With HSE06 hybrid DFT, we obtain for CsCu$_2$GeF$_8$ (C2/m) a largest absolute integrated magnetization in any Cu atomic sphere of 0.42 Bohr magnetons.
Calculations on MgV$_4$O$_{10}$ (P-1) with r²SCAN+U yield a saturation magnetization of 0.13 T.
Calculations on C$_4$H$_{10}$N$_8$O$_6$Sr (P-1) with r²SCAN+rVV10 yield a ⟨q$_{Bader}$⟩(Sr) of 1.71 e, a ⟨q$_{Bader}$⟩(C) of 1.44 e, a ⟨q$_{Bader}$⟩(O) of -1.28 e, a ⟨q$_{Bader}$⟩(N) of -0.64 e and a ⟨q$_{Bader}$⟩(H) of 0.53 e.
Calculations on Y$_3$Zn$_2$Ga (P4/mmm) with r2SCAN meta-GGA yield a main component V$_{zz}$ of the EFG tensor at Zn of 0.90 ×10²¹ V/m², an EFG asymmetry parameter η at the Zn site of 0.00, a size of the Zn NMR quadrupolar coupling C$_Q$ of 2.65 MHz, a maximum zinc nuclear quadrupole resonance (NQR) frequency of 0.794 MHz, a main component V$_{zz}$ of the EFG tensor at Ga of -3.00 ×10²¹ V/m² and an EFG asymmetry parameter η at the Ga site of 0.00.
With r²SCAN with spin–orbit coupling, we obtain for GeN2I2 (C2/m) an E$_g$ (r2SCAN+SOC) of 2.30 eV.
With r2SCAN meta-GGA, we obtain for BaGe$_4$O$_9$ (P321) a Ba 5p orbital occupancy per atom of 5.9, a mean energy of the filled barium 5p states measured from the valence band edge of -10.01 eV, a Ge 4s orbital occupancy per atom of 0.6, a mean energy of the filled germanium 4s states measured from the valence band edge of -7.19 eV, a Ge 4p orbital occupancy per atom of 1.0 and a mean energy of the filled germanium 4p states measured from the valence band edge of -4.02 eV.
With r2SCAN meta-GGA, we obtain for HfCoRhSn (F-43m) an unscreened free-electron (Drude) plasma energy of 2.21 eV, a lowest plasmon energy ħω_pl of 15.31 eV, an interband absorption edge of 0.70 eV, a total solar absorptance of an opaque surface of 53 %, a visible light transmittance of a 10 nm film of 16 % and an average interband contribution to Im(ε) in the 800–2500 nm range of 8.4.
With r2SCAN meta-GGA, we obtain for Y$_3$Mg$_3$PtSi$_2$ (P-62m) a main component V$_{zz}$ of the EFG tensor at Y of -2.10 ×10²¹ V/m², an EFG asymmetry parameter η at the Y site of 0.53, a main component V$_{zz}$ of the EFG tensor at Mg of 1.08 ×10²¹ V/m², an EFG asymmetry parameter η at the Mg site of 0.75, a size of the Mg NMR quadrupolar coupling C$_Q$ of 5.18 MHz and a maximum magnesium nuclear quadrupole resonance (NQR) frequency of 1.43 MHz.